Computed values

When an iron atom occupying a zirconium lattice site (Fe_Zr) in monoclinic zirconium(IV) oxide (charge -1, spin 5/2, about C1 symmetry, nucleus: Zr with 7 O at 2.03 to 2.31 Å, 3.83 Å from the atom with the most spin) is calculated with DFT-HSE06 (remark: hardly checked against measurements for such a metal; the isotropic part is numerically unsure by about 3 MHz; the isotropic part lacks core polarization), the isotropic component of the ⁹¹Zr hyperfine tensor is -3.48 MHz.

When a fluorine–vacancy defect pair (F_O–V_O) in hafnium zirconate (HfZrO4) [Pc] (polar orthorhombic phase, Hf and Zr in alternate (001) planes, charge 0, spin 1/2, on the O site with 2 Hf and 1 Zr at a mean 2.11 Å and the O site with 2 Hf and 2 Zr at a mean 2.19 Å, about C1 symmetry, nucleus: Zr with 7 O at 2.03 to 2.30 Å, 3.56 Å from the atom with the most spin) is calculated with PBEsol on HSE06 geometries (remark: hardly checked against measurements for such a metal; much of the isotropic part may be the PAW potential's error; the isotropic part is numerically unsure by about 3 MHz; the orbital term is left out, and may be large; the isotropic part lacks core polarization), the isotropic component of the ⁹¹Zr hyperfine tensor is -8.41 MHz.